{"compound": "Bi4V2O11", "space_group": "P-1", "system": "interstitial Bi", "method": "r2SCAN with HSE06 band edges", "remark": "further charges may be stable", "Ec − ε(3+/2+) [eV]": 0.87}
{"compound": "HgC12N6H8Cl2", "space_group": "P-1", "method": "r2SCAN+rVV10", "electric field gradient Vzz at Hg [×10²¹ V/m²]": 40.4, "asymmetry parameter of the electric field gradient at Hg": 0.86, "magnitude of the Hg quadrupole coupling constant [MHz]": 378, "highest Hg NQR frequency [MHz]": 211}
{"compound": "CaBi2O5", "space_group": "Cmcm, no. 63", "system": "p-type carriers", "method": "HSE06 + SOC", "thermoelectric power at 600 K and a carrier density of 1e+18 cm⁻³ [μV K⁻¹]": -3, "thermoelectric power at 600 K and a carrier density of 1e+19 cm⁻³ [μV K⁻¹]": -3, "thermoelectric power at 600 K and a carrier density of 1e+20 cm⁻³ [μV K⁻¹]": -3, "thermoelectric power at 600 K and a carrier density of 1e+21 cm⁻³ [μV K⁻¹]": -6}
{"compound": "AuSb2S2", "space_group": "P21/m", "system": "holes", "method": "HSE06 + SOC", "thermoelectric power at 600 K and a carrier density of 1e+18 cm⁻³ [μV K⁻¹]": 4, "thermoelectric power at 600 K and a carrier density of 1e+19 cm⁻³ [μV K⁻¹]": 4, "thermoelectric power at 600 K and a carrier density of 1e+20 cm⁻³ [μV K⁻¹]": 4}
{"compound": "Nb3Mn", "space_group": "Immm, no. 71", "method": "r²SCAN", "ΘCW [K]": 66}
{"compound": "Zr5Pt3", "space_group": "P63/mcm, no. 193", "method": "r²SCAN", "electric field gradient Vzz at Pt [×10²¹ V/m²]": 10.8, "asymmetry parameter of the electric field gradient at Pt": 0.45}
{"compound": "Co2CrGa", "space_group": "P4/mmm, no. 123", "method": "r²SCAN", "spin-wave stiffness [meV Å²]": 152, "exchange stiffness constant [pJ/m]": 4.5}
{"compound": "Fe0.25Cd0.75Se", "space_group": "P63mc, no. 186", "system": "randomly substituted solid solution", "method": "r2SCAN+rVV10", "spin magnetisation per atom [Bohr magnetons per atom]": 0.00, "(V − V_Vegard)/V_Vegard [%]": 0.3}